DFT results

the aqueous conversion of [Pb(H2O)6]²⁺ (distorted pentagonal pyramidal, singlet) to [Pb(H2O)5]²⁺ (square pyramidal, singlet), balanced by liquid water by ωB97M-V/SMD//B3LYP-D4 with no outer waters (remark: not checked against measurements) -> standard free energy change ΔG° at 25 °C -4.6 kJ/mol
aqueous conversion of [Sr(HPO4)(H2O)7] (square antiprismatic, singlet, ligand bound by 1 phosphoryl O, protonated at phosphoryl O) to [Sr(HPO4)(H2O)6] (dodecahedral, singlet, ligand bound by 2 phosphoryl O, protonated at phosphoryl O), balanced by liquid water; ligand, in any protonation state: phosphate by PBE0-D3(BJ)/SMD//B3LYP-D4 with no outer waters (remark: not checked against measurements) -> standard free energy change ΔG° at 25 °C 4.1 kJ/mol
aqueous conversion of [HfF(OH)2(H2O)4]⁺ (pentagonal bipyramidal, singlet) to [HfF(OH)2(H2O)5]⁺ (dodecahedral, singlet), balanced by liquid water by r2SCAN-D4/SMD//B3LYP-D4 with no outer waters (remark: not checked against measurements) -> standard free energy change ΔG° at 25 °C 20.8 kJ/mol
aqueous conversion of [Sn(H3SiO4)(OH)3(H2O)2] (distorted octahedral, singlet, ligand bound by 1 O, protonated at O ×3) to [Sn(H3SiO4)(OH)3(H2O)] (trigonal bipyramidal, singlet, ligand bound by 1 O, protonated at O ×3), balanced by liquid water; ligand, in any protonation state: silicate by LC-ωPBE-D3(BJ)/SMD//B3LYP-D4 with no outer waters (remark: not checked against measurements) -> standard free energy change ΔG° at 25 °C 4.2 kJ/mol
aqueous conversion of [CeO(H2O)6]²⁺ (pentagonal bipyramidal, singlet) to [CeO(H2O)7]²⁺ (dodecahedral, singlet), balanced by liquid water by ωB97M-V/SMD//B3LYP-D4 with 12 explicit outer waters and a learned potential's vibrations (remark: not checked against measurements; unsure by about 10 kJ/mol) -> standard free energy change ΔG° at 25 °C 13.0 kJ/mol
the aqueous conversion of [MoO2(C6H5O2)(OH)(H2O)] (distorted octahedral, singlet, ligand bound by 1 phenolic O and 1 phenolic OH, protonated at coordinated phenolic O) to [MoO2(C6H5O2)(OH)] (trigonal bipyramidal, singlet, ligand bound by 1 phenolic O and 1 phenolic OH, protonated at coordinated phenolic O), balanced by liquid water; ligand, in any protonation state: catecholate by r2SCAN-D4/SMD//B3LYP-D4 with no outer waters (remark: not checked against measurements) -> standard free energy change ΔG° at 25 °C 7.6 kJ/mol
aqueous conversion of [In(HO2)(OH)(H2O)4]⁺ (octahedral, singlet, ligand bound by 1 O, protonated at O) to [In(HO2)(OH)(H2O)5]⁺ (capped trigonal prismatic, singlet, ligand bound by 1 O, protonated at O), balanced by liquid water; ligand, in any protonation state: peroxide by ωB97M-V/SMD//B3LYP-D4 with 12 explicit outer waters and a learned potential's vibrations (remark: not checked against measurements; unsure by about 10 kJ/mol) -> standard free energy change ΔG° at 25 °C 20.0 kJ/mol
aqueous conversion of [Zn(C7H6N2)(H2O)5]²⁺ (octahedral, singlet, ligand bound by 1 ring N, protonated at ring N) to [Zn(C7H6N2)(H2O)4]²⁺ (trigonal bipyramidal, singlet, ligand bound by 1 ring N, protonated at ring N), balanced by liquid water; ligand, in any protonation state: benzimidazole by ωB97M-V/SMD//B3LYP-D4 with no outer waters (remark: not checked against measurements) -> standard free energy change ΔG° at 25 °C 7.7 kJ/mol
aqueous conversion of [Si(C2H3O2)2(OH)2] (tetrahedral, singlet, ligand bound by 2 carboxyl O) to [Si(C2H3O2)2(OH)2(H2O)] (trigonal bipyramidal, singlet, ligand bound by 2 carboxyl O), balanced by liquid water; ligand, in any protonation state: acetate by PBE0-D3(BJ)/SMD//B3LYP-D4 with no outer waters (remark: not checked against measurements) -> standard free energy change ΔG° at 25 °C 12.7 kJ/mol
the aqueous conversion of [Fe(C4H5NO4)(H2O)3]⁺ (octahedral, sextet, ligand bound by 1 amine N and 2 carboxyl O) to [Fe(C4H5NO4)(H2O)4]⁺ (capped trigonal prismatic, sextet, ligand bound by 1 amine N and 2 carboxyl O), balanced by liquid water; ligand, in any protonation state: iminodiacetate by PBE0-D3(BJ)/SMD//B3LYP-D4 with no outer waters (remark: not checked against measurements) -> standard free energy change ΔG° at 25 °C 27.8 kJ/mol
aqueous conversion of [MoF2(OH)2(H2O)2] (distorted octahedral, triplet) to [MoF2(OH)2(H2O)] (trigonal bipyramidal, triplet), balanced by liquid water by r2SCAN-D4/SMD//B3LYP-D4 with no outer waters (remark: not checked against measurements) -> standard free energy change ΔG° at 25 °C 7.9 kJ/mol
aqueous conversion of [Pb(NH2OH)(OH)(H2O)4]⁺ (distorted pentagonal pyramidal, singlet, ligand bound by 1 amine N, protonated at O on N) to [Pb(NH2OH)(OH)(H2O)]⁺ (trigonal pyramidal, singlet, ligand bound by 1 amine N, protonated at O on N), balanced by liquid water; ligand, in any protonation state: hydroxylamine by ωB97M-V/SMD//B3LYP-D4 with no outer waters (remark: not checked against measurements) -> standard free energy change ΔG° at 25 °C -25.3 kJ/mol